Task: estimate the r2SCAN result for a tetragonal CuInSiTe4(110) slab (space group I-4).
Answer: surface energy 0.39 J/m²

Q: What does r2SCAN with the gap of HSE06, with independent particles give for orthorhombic AuGe4K3 (space group Pmmn)?
A: The film's extinction coefficient k at 532 nm is 1.38 and the film's refractive index n at 532 nm is 3.29.

Q: What does r2SCAN give for the (121) surface of Cu2InAlSe4 (space group I-4) (remark: may be polar)?
A: The surface energy is 0.57 J/m².

Q: What does phonons alone in PBEsol, at 300 K give for rhombohedral C2TiV (space group R-3m)?
A: The mean free path of electrons at 300 K is 5.1 nm.

Task: estimate the r2SCAN, from the optical spectrum result for Mg2ZrSn (space group Fm-3m).
Answer: plasma energy of the free electrons 5.01 eV

Q: What does Meep, on r2SCAN+rVV10 give for orthorhombic AlHo2S (space group Cmcm)?
A: The wire-grid extinction ratio at 365 nm is 13.4 dB and the wire-grid transmittance at 365 nm is 65 %.

Task: estimate the isotropic Eliashberg theory in r2SCAN result for tetragonal Ba3Nb2S7 (space group I4/mmm).
Answer: superconducting temperature by isotropic Eliashberg theory in r2SCAN, with any correction for spin-orbit coupling 0.0 K

Q: What does PBEsol give for tetragonal In3MgSr (space group I-4m2)?
A: The phonon-limited resistivity at 300 K along the best direction is 17.32 μΩ cm, the ratio of the highest to the lowest resistivity by direction is 2.01, the phonon-limited resistivity at 77 K by Ziman's formula is 4.46 μΩ cm, the rise of the phonon-limited resistivity with temperature at 300 K is 0.344 % per K, the Drude lifetime of the electrons at 300 K is 13.0 fs and the plasma energy in PBEsol is 4.25 eV.